Computed values

r2SCAN run on Si in Fd-3m, Zr on Si's site at the Lomer edge dislocation, Burgers vector 1/2⟨110⟩, line along ⟨110⟩, glide plane (001), core structure: 5/7 ring, one defect per 15.4 Å of line (remark: the crystal between the cell's cores is strongly sheared) finished: distance from Zr to its nearest atom (in the bulk, charge 0) = 2.54 Å, Löwdin charge of Zr (in the bulk, charge 0) = 0.62 e, relaxation volume (in the bulk, charge 0) = 6.6 Å³
r2SCAN run on interstitial H near the a-Al2O3/a-Si3N4 interface, 0.5 Å from interface 2 in a-Al2O3, bonded to 1 O for q = +1 and to 2 Al for q = -1 (remark: one site in one model; shallow levels aren't counted; its depth differs with its charge) finished: stable charge with the Fermi level at the VBM of amorphous Si3N4 = 1 e, stable charge with the Fermi level at the CBM of amorphous Si3N4 = -1 e
PBEsol run on W substituting for Al at the metastable form of the coincidence interface of RuAl(110) with O-terminated α-quartz SiO2(0001), Γ = 1/1.26 atoms/nm², 10:6 interface supercell, twisted by 0°, SiO2 lattice strained 1.1% and -1% (remark: the same calculation in r2SCAN missed its lab check; an idealized interface, with no sites tried inside the SiO2; the partner has distorted; the clean interface may be only metastable; the interface was relaxed in a higher electronic state; the conductor would break within itself first; the fracture surfaces are metastable; the bare oxygen-rich face may have a lower form) finished: Rice-Wang change in the work of separation per solute atom (negative if embrittling) (solute on the RuAl fracture surface) = 0.11 eV
DD-PBE0 on HSE06 geometries run on cubic Y2O3 in Ia-3, Zn substitutional on Y (ZnY), charge +2, spin 3/2, on the Y site with 6 O at a mean 2.28 Å, about C3 symmetry, nucleus: O with 4 Y at 2.26 to 2.31 Å, 2.82 Å from the atom with the most spin, mean of 3 alike (remark: a lower, rearranged state exists; the ground state is unsure) finished: isotropic ¹⁷O hyperfine coupling a = -1.09 MHz, axial ¹⁷O hyperfine coupling b (A∥ = a + 2b) = -1.58 MHz, quadrupole coupling eQVzz/h of ¹⁷O = -0.79 MHz, net spin on the atom (in its Voronoi cell) = 0.025 electrons
r2SCAN run on luzonite-type AlGa3As4, Co substitutional on Ga (CoGa), alloy with ordered site occupancies finished: distance from the Co atom to its nearest neighbour, As (charge -1) = 2.38 Å, displacement of the Co atom from the lattice site (charge -1) = 0.00 Å
r2SCAN run on amorphous ternary oxide containing indium and gallium in a mole ratio of 1 to 2, O atom (bonded to 1 In and 2 Ga at 1.84 to 2.11 Å) (the higher in coupling of 2 such), quenched sample no. 7, free of defects (remark: such values missed their lab check; a learned potential made the glass) finished: quadrupole coupling C_Q of ¹⁷O = 4.04 MHz, field-gradient asymmetry η = 0.57
RPBE//r²SCAN+rVV10 run on H-covered AlN(0001), reaction GaCl(g) + H* → GaHCl* (insertion in a surface bond) at a surface Al atom, H on three top atoms in four, 1.00 nm² cell (remark: not checked against measurements; other bonds change too) finished: reaction energy (from the separated reactants to the product) = -1.36 eV
PBEsol (partly with r²SCAN force constants) + T-matrix and Boltzmann transport run on rutile SnO2 in P4_2/mnm, Cu at an interstitial site (Cu_i), 1 × 10²⁰ cm⁻³ defects in the +2 charge state, 1 unpaired electron each, at 300 K in the relaxation time approximation, excluding scattering by free carriers (remark: the same calculation in r2SCAN missed its lab check on dopants that give free carriers; the defect's scattering is probably a little low; leaves out scattering by the defect's spin or reorientation) finished: phonon frequency (below which 50% of the heat is carried) = 2.6 THz, phonon mean free path (below which 50% of the heat is carried) = 48 nm
RPBE on r²SCAN geometries run on HfB2 in P6/mmm, Mo migration by the vacancy mechanism, on Hf's site, paired with a vacancy of Hf, rich limits set by the pure elements or spontaneous vacancies, ignoring other compounds (remark: the same calculation in r2SCAN missed its lab check; may not be converged with the cell's size; a lower path may be missing; diffusion in real samples may be far faster) finished: activation energy of diffusion with equilibrium vacancies (Hf-rich) = 10.17 eV, activation energy of diffusion with equilibrium vacancies (B-rich) = 7.23 eV
r²SCAN+rVV10 run on amorphous Si3N4 surface terminated with 4.3 NH2 and 4.3 NH per nm², etch step (*N)3SiF + HF(g) + HF(g) → (*N)2SiF2 + *NH + HF(g) (HF breaking the Si-N back bond, with a second HF as the proton's relay), reacting Si: initial d(Si-F) = 1.61 Å, d(Si-N) = 1.74, 1.74, 1.75 Å, 1.74 Å bond broken, 1.16 nm² supercell (remark: its edge-sharing tetrahedra may be unusually reactive; one patch of a glass that a learned potential made; one site of one small amorphous model; the surface is metastable, as it has a lower form) finished: zero-point correction to the reaction energy (from the separated reactants to the separated products) = 0.13 eV
PBE0-D3(BJ)//ωB97X-D3(BJ) run on the gas-phase ligand exchange CoCl2 + Al(C2H5)3 → Co(C2H5)Cl + Al(C2H5)2Cl (remark: not checked against measurements) finished: reaction enthalpy at 298 K = -14.4 kJ/mol
ωB97M-V//r²SCAN+rVV10 run on five-coordinate site of α-AlF3(01-12), ligand transfer F* + AlCl(CH3)2 → Cl* + AlF(CH3)2, which hands Cl to a top Al atom (originally bonded to 5 F; already with 1 Cl in place of as many F), periodic surface cell, 1.92 nm² in area (remark: r2SCAN+rVV10 missed its lab check on barriers; a lower path may exist; a more strongly bound state lies off this path; other bonds change too; the ligand ends on another atom; the products lie above the transition state; the saddle covers only part of the step; the saddle may be that of another motion) finished: overall barrier (largest rise from any state to a later one, desorption included) = 2.08 eV
HSE06 on r²SCAN+rVV10 geometries run on La,Ta-codoped polar orthorhombic HfO2 (Pca2₁) with 6.25% La and 6.25% Ta on the cation sites, (001)-oriented film at -2% epitaxial strain, biaxial, one Hf28La2Ta2O64 special quasirandom structure, uniform switching through the Pbcm phase, oxygen ions passing through the cation planes finished: computed band gap (at the transition state) = 5.15 eV
binary-encounter-Bethe (BEB) theory on Hartree-Fock orbitals with an ωB97M-V threshold run on gaseous FeBr2(CO)2, name: dibromodicarbonyliron (remark: not checked against measurements; its ionization threshold is unsure) finished: total electron-impact ionization cross section at 10 eV = 0.0188 Å², total electron-impact ionization cross section at 12 eV = 0.749 Å²
HISS run on CaF2 in Fm-3m, O on F's site, net spin 0 μB at charge +1 and 1 μB at charge 0 (remark: a lower electronic state was found; one vibration describes it poorly; such values missed their lab check) finished: Huang Rhys factor (charge +1, from the geometry of charge 0) = 51, effective phonon energy (charge +1, along the +1/0 configuration coordinate) = 77 meV, Huang Rhys factor (charge 0, from the geometry of charge +1) = 190, effective phonon energy (charge 0, along the +1/0 configuration coordinate) = 31 meV
r2SCAN run on Si vacancy with added 4 H near the interface of Si3N4 on Si(001), located in Si, interface 1 at a distance of 3.8 Å (remark: one site in one model; the defect moves or rebonds away from this site; includes a wider rearrangement of the stack; the carrier is trapped on other atoms nearby; not checked against measurements) finished: binding energy (positive if bound) relative to 4 separate atoms of interstitial H 8.5 Å into the Si (Fermi level at the VBM of Si) = 6.64 eV
r²SCAN+rVV10//rev-vdW-DF2 run on SiH2I2(ads) → SiH2I(ads) + I(ads) over O-precovered (12.3 per nm²) Ru/Si-terminated RuSi(110) of the CsCl type, slab area 0.97 × 10⁻¹⁴ cm² per cell (remark: the same calculation in rev-vdW-DF2 missed its lab check on clean surfaces' barriers; the layer has a lower arrangement that the search missed; the surface itself rearranges; counts from the reactant's rearranged layer; the search may have missed a lower arrangement of the layer; may include a further rebuilding of the surface) finished: energy of the transition state relative to the gas-phase reactant = 0.82 eV
r2SCAN run on Ni in Fm-3m, shear plane (111), shear direction [-1-12], remaining stresses zero (remark: past the first instability in PBEsol) finished: true shear stress (at 17.5% shear strain) = 16.1 GPa, true shear stress (at 21% shear strain) = 17.9 GPa, true shear stress (at 24.5% shear strain) = 19.0 GPa, true shear stress (at 28% shear strain) = 19.5 GPa, true shear stress (at 31.5% shear strain) = 19.2 GPa, true shear stress (at 35% shear strain) = 18.0 GPa
DLPNO-CCSD(T)/CBS//B3LYP-D4 plus ωB97M-V/SMD solvation run on reaction SiH2(SiH3)-SiH3 + H2O (Si-Si cleavage, aqueous, Si cluster model), 1 additional explicit water molecule(s), neat water, direct mechanism without adduct (remark: this method missed its lab check; the change with temperature is unreliable) finished: log10 of the Eyring rate per bond in s⁻¹ (80 °C, in pure water) = -13.8, log10 of the Eyring rate per bond in s⁻¹ (160 °C, in pure water) = -10.0
r²SCAN molecular dynamics run on initially bare W(110) after adding 7.1 Cl per nm², one impact of a neutral 25 eV Ar atom, incident along the normal, aimed at a point 0.1 Å from the highest atom, which is Cl, on a line that passes 0.08 Å from Cl 1.9 Å above the top and 1.30 Å from W 0.1 Å below the top, slab at 0 K (remark: one trajectory, not a mean) finished: greatest depth of the Ar (below the host's highest atom, negative above it) = -3.00 Å, closest approach of the projectile to any Cl atom = 1.61 Å, greatest recoil energy of any of the slab's W atoms = 6.03 eV, greatest recoil energy of any of the slab's Cl atoms = 13.82 eV
PBEsol run on α-cristobalite SiO2(101) surface with 4.9 single silanol groups per nm², band of the bend of OH bonded to Hf (mixed with the Hf-O stretch of OH bonded to Hf; torsion of OH bonded to Si; the lower in wavenumber of 2 such; one mode per cell) at the reacting site before the step O-HfCl(OH)2* + H2O → O-Hf(OH)3* + HCl (earlier: HfCl4 binds at O-H and loses Cl as HCl, then H2O replaces the grafted group's Cl with OH, releasing HCl (twice)), computational cell 1.6 nm² in area (remark: such values missed their lab check in r2SCAN+rVV10) finished: harmonic wavenumber = 523 cm-1
RPBE on r²SCAN geometries run on TiB2 in P6/mmm, Au substitutional on B (AuB), chemical potentials bounded by the elemental phases or spontaneous vacancy formation, competing compounds not considered (remark: not checked against measurements; may not be converged with the cell's size) finished: solution energy (Ti-rich, Au from bulk Au) = 5.12 eV, solution energy (B-rich, Au from bulk Au) = 6.67 eV
r2SCAN run on amorphous In-Ga-Zn-O (In:Ga:Zn = 3:2:1), In atom (bonded to 5 O; to 6 O without the defect; 2.77 Å from the defect) at an O vacancy holding two H (charge 0; as two H on metals; the missing O was bonded to 2 In, 1 Ga and 1 Zn; nearest metals Zn at 1.7 Å, Ga at 2.0 Å, In at 2.8 Å, In at 2.8 Å and In at 3.2 Å) (remark: such values missed their lab check, which had only other elements; a learned potential made the glass; includes a lasting rearrangement of the glass; the sign means little, as η is near 1) finished: quadrupole coupling C_Q of ¹¹⁵In = 202 MHz, field-gradient asymmetry η = 0.92
r²SCAN+rVV10 run on Hf0.5Zr0.5O2, tetragonal, S.G. P42/nmc, cation sites 3.12% Ge and 3.12% Ti, fully relaxed, single Hf15Zr15GeTiO64 SQS (remark: this method missed its lab check) finished: energy relative to the polar Pca21 phase = 19.1 meV per formula unit